Computed values

Calculations on the S self-interstitial (S_i) in BiCuS2 in #62 with r2SCAN+rVV10 with HSE06 band edges yield a (0/-2) CTL above the VBM of 1.21 eV and a (0/-2) CTL below the CBM of 0.09 eV.

Calculations on a random alloy of As2Te0.333Se2.667 in #12 with r2SCAN+rVV10 yield a ⟨dNN(As–Te)⟩ of 2.78 Å and a ⟨dNN(As–Se)⟩ of 2.63 Å.

Calculations on a Bi antisite on the La site (Bi_La) in LaBi3Te6 in #11 (growth conditions most conducive to defect formation) with r2SCAN+rVV10 with HSE06 band edges (remark: further charges may be stable) yield an E_form at the VBM (q = +2) of 0.70 eV and an E_form at the VBM (q = 0) of 0.24 eV.

With HSE06, we obtain for an In–vacancy defect pair (In_Ge–Vac_Ge) in Ge a total magnetic moment in charge state 0 of 1 μ_B, a total magnetic moment in charge state -2 of 1 μ_B and a total magnetic moment in charge state -3 of 0 μ_B.

With PBE0, we obtain for a La–Y defect pair (La_Zr–Y_Hf) in ordered Hf0.5Zr0.5O2 in #7 (compositionally ordered alloy) (remark: the host may rearrange around La_Zr–Y_Hf(+2); the host may rearrange around La_Zr–Y_Hf(+1)) a (+2/+1) CTL above the VBM of 0.85 eV.

With r²SCAN, we obtain for the (1 0 1) surface of Sr2Cu2CoO2S2 in #139 (S-terminated, with Cu beneath, from the bulk band edges) an ionisation energy of 3.9 eV.

Calculations on a Bi vacancy defect (Vac_Bi) in YBiO4 in #13 with r2SCAN with HSE06 band edges yield a (+3/+2) CTL above the VBM of 0.42 eV and a (+3/+2) CTL below the CBM of 1.74 eV.

With r2SCAN+rVV10 with HSE06 band edges, we obtain for Mg substituting for Al (Mg_Al) in Ba2CaAl2P4 in #12 (growth conditions most conducive to defect formation) an energy of defect formation with the Fermi level at the gap centre of 0.29 eV.

Calculations on the (0 1 0) surface of MnAl4 in #8 (Al-terminated, with Al and Al beneath) with r²SCAN yield an electron work function of 4.1 eV.

Calculations on Nb vacancy in monoclinic AlNbO4 in C2/m with r2SCAN with HSE06 band edges yield a (-1/-2) CTL above the VBM of 3.00 eV and a (-1/-2) CTL below the CBM of 2.11 eV.

With r²SCAN, we obtain for the (1 0 0) surface of Sc6CN2 in #12 (ScN-terminated, with Sc beneath) an electron work function of 2.7 eV.

Calculations on the (1 1 0) surface of Cu3AsSe3S in #8 (Cu-terminated, with Se and Cu beneath and, on the other side, Se-terminated, with Cu beneath) with r²SCAN yield a mean specific surface energy of 0.40 J m-2 and a mean direction-averaged surface stress (tensile positive) of 0.0 N/m.

Calculations on Cl substituting for Se (Cl_Se) in OsSbSe in #14 with r2SCAN with HSE06 band edges yield a (+1/0) CTL above the VBM of 1.05 eV, a donor ionization energy (+1/0) of 0.74 eV, an acceptor ionization energy (0/-1) of 1.23 eV and a (0/-1) CTL below the CBM of 0.56 eV.

With r²SCAN, we obtain for the (1 0 0) surface of oP10-FeB4 (B-terminated, with 2 B beneath) an electron work function of 6.1 eV.

Calculations on S on Zn's site in Hg3ZnS4 in P-43m with HSE06 yield a (+4/+2) CTL above the VBM of 0.08 eV, a (+4/+2) CTL below the CBM of 0.97 eV, a (+2/+1) CTL above the VBM of 0.29 eV, a (+2/+1) CTL below the CBM of 0.75 eV, a (+1/0) CTL above the VBM of 0.70 eV and a donor ionization energy (+1/0) of 0.34 eV.

With DD-RSH-CAM, we obtain for C substituting for S (C_S) in zincblende ZnS in #216 (remark: further charges may be stable) a (+4/+2) CTL above the VBM of 0.42 eV, a (+4/+2) CTL below the CBM of 3.67 eV, a (+2/+1) CTL above the VBM of 0.81 eV, a (+2/+1) CTL below the CBM of 3.28 eV, a (+1/0) CTL above the VBM of 1.07 eV and a donor ionization energy (+1/0) of 3.01 eV.

With r2SCAN with HSE06 band edges, we obtain for the Na self-interstitial (Na_i) in NaLuS2 in #166 (growth conditions most conducive to defect formation) an energy of defect formation with the Fermi level at the gap centre of 0.30 eV.

With r²SCAN, we obtain for a C–Hf defect pair (C_O–Hf_Si) in α-quartz SiO2 a pairing energy for (C_O–Hf_Si)× from C_O× + Hf_Si× (> 0 is attractive) of -0.50 eV.

Calculations on Sb substituting for W (Sb_W) in WO3 in #113 with r2SCAN with HSE06 band edges (remark: The perfect crystal gains by a distortion that a defect or a carrier set off in another calculation, so it is probably unstable at 0 K, and these numbers are for the undistorted form) yield a number of unpaired electrons (q = +2) of 1, a number of unpaired electrons (q = +1) of 0.00, a number of unpaired electrons (q = 0) of 1 and a number of unpaired electrons (q = -1) of 0.00.

With r2SCAN+rVV10 with HSE06 band edges, we obtain for interstitial H in BaTe2F10 in C2/c (in the growth that favours it most) an E_form at the VBM (q = +1) of -1.90 eV, an E_form at the VBM (q = 0) of 2.19 eV and an E_form at the VBM (q = -1) of 5.92 eV.

Calculations on Al and Co on each other's sites in Co2Al9 in P21/c (charge: 0) with r²SCAN yield a defect formation energy E_form of a closely spaced antisite pair of 2.23 eV.

With r²SCAN, we obtain for a neutral Al vacancy defect (Vac_Al) in Sr3Al2Ge4 in #12 (Al-rich conditions) a ΔEf of 1.8 eV.

With r²SCAN, we obtain for a neutral B vacancy in FeB-type HfB in Pnma (B-rich) a defect formation energy without geometry optimisation of 3.70 eV.

Calculations on the (1 0 -1) surface of triclinic Mg2B2O5 (O-terminated, with Mg beneath, from the bulk band edges) with HSE06 yield an ionisation energy of 7.5 eV.

With r²SCAN, we obtain for a random alloy of CuAlxSc1−xO2 (x = 0.233) in #194 a ΔHf of -2.5 eV atom⁻¹.

With r²SCAN, we obtain for the (010) surface of Ba2PdPtIn4 in Amm2 (ending in Ba2PdPtIn4 over Ba2PdPtIn4) a Δz of surface Ba (positive away from the slab center) of -0.08 Å, a Δz of surface Pd (positive away from the slab center) of -0.21 Å, a Δz of surface In (positive away from the slab center) of 0.05 Å and a Δz of surface Pt (positive away from the slab center) of -0.25 Å.

Calculations on Al2P2Se6 in #146 with r2SCAN+rVV10 yield a P–Se nearest-neighbor distance of 2.26 Å, a shortest P–P distance of 2.30 Å and an Al–Se nearest-neighbor distance of 2.48 Å.

With r²SCAN, we obtain for the (1 1 0) surface of GdBiO4 in #15 (O-terminated, with Bi beneath, from the bulk band edges) an electron affinity χ of 4.4 eV.

With r2SCAN+rVV10 with HSE06 band edges, we obtain for Ga on Se's site in BaGa2Se4 in Cccm (site 8k at 0.25 0.25 0.16) (remark: further charges may be stable) a zero-phonon line (ZPL) for hole capture at q = 0 of 1.85 eV, a reorganization energy for hole capture by the q = 0 defect of 0.52 eV, an average phonon energy ⟨ħω⟩ for hole trapping at a defect of charge 0 of 18 meV, a lower limit of the Huang-Rhys parameter for hole capture at q = 0 of 29.4, a classical activation energy for non-radiative capture of a hole by the defect with charge 0 of 0.86 eV and an emission maximum assuming radiative hole capture by a center of charge 0 of 1.33 eV.

With HSE06, we obtain for As substituting for Se (As_Se) in PtSnSe in #29 an acceptor ionization energy (0/-1) of 0.00 eV and a (0/-1) CTL below the CBM of 0.64 eV.

Calculations on downeyite (SeO2) with r2SCAN+rVV10 yield a ΔHf of -0.8 eV atom⁻¹. Measurements on SeO2 (P42/mbc) find a formation enthalpy of -53.8 kcal/mol (298 K).

Calculations on the (1 1 0) surface of ordered MgSn0.5Ge0.5N2 in #31 (SnN-terminated, with Mg beneath) with r²SCAN yield a Δz of surface N (positive away from the slab center) of -0.01 Å and a Δz of surface Sn (positive away from the slab center) of -0.25 Å.